{"formula": "(01-1)-oriented γ-CuMoO4 surface", "sg": "P-1", "case": "terminated by 3 O, with O beneath", "xc": "r²SCAN", "surface energy [J/m²]": 0.2}
{"formula": "(111)-oriented SrO2 surface", "sg": "C2/c", "case": "O-terminated, with Sr, O and O beneath", "xc": "r²SCAN", "surface energy [J/m²]": 0.7}